First-principles data

Within PBE+D3(BJ), aluminum phosphate (AlPO4) (space group #4) is found to have a computed band gap of 5.41 eV. In experiments on AlPO4 (phase not stated), the optical gap is 8.1 eV.

Ta2Nb4AsP5 (space group Imm2) was studied in r2SCAN, where its energy of formation equals -1.01 eV/atom.

Within MACE-MPA-0+D3(BJ) (machine-learned potential), sodium tantalum niobium oxide (Na2TaNbO6) (space group #146) is found to have an elastic constant C44 of 55.55 GPa, a highest zone-centre vibration of the computed cell of 923.9 cm⁻¹, a Poisson's ratio (Hill average) of 0.281, a longitudinal speed of sound in a polycrystal of 6.094 km/s, a transverse speed of sound in a polycrystal of 3.365 km/s and an elastic Debye temperature of 486.2 K.

Within PW91, tungsten molybdenum nitride (WMoN2) (space group #194) is found to have a density of states within about 0.2 eV of the Fermi level of 0.360 states/eV per atom.

Sn_Al (site 5 of 5) in indium aluminum nitride (InAl5N6) (space group #8) (sublattice concentration 1/15) was studied in r2SCAN, where its lattice constant a equals 11.80 Å, its lattice constant b equals 3.191 Å, its lattice constant c equals 7.587 Å, its mean distance from the doped site to its 4 nearest neighbours equals 2.131 Å and its change in volume per atom equals 2.935 %.

Within Stillinger-Weber (force field), Hg4ZnSe5 (space group R3m) is found to have a volume of 26.9 Å³/atom.

A (110) slab of titanium ruthenium telluride (TiRuTe) (space group #216) (4.3 Å slab) was studied in PET-OMat-S (machine-learned potential), where its surface energy equals 1.16 J/m2.

Within PBEsol, N_Ge in C3GeSi4 (space group #215) (sublattice concentration 1/4) is found to have a substitution energy of -4.76 eV.